First-principles data

- amorphous InGaZnO_x (In/Ga/Zn molar ratio 3/1/2), Zn atom (bonded to 4 O; 3.44 Å from the defect) at an O vacancy holding two H (charge 0; as two H on metals; the missing O was bonded to 1 In, 1 Ga and 2 Zn; nearest metals Zn at 1.9 Å, Ga at 1.9 Å, Zn at 2.2 Å, In at 2.8 Å and Ga at 3.4 Å): LAK on r2SCAN geometries (remark: such values missed their lab check; a learned potential made the glass) zinc-67 quadrupolar coupling C_Q 18.4 MHz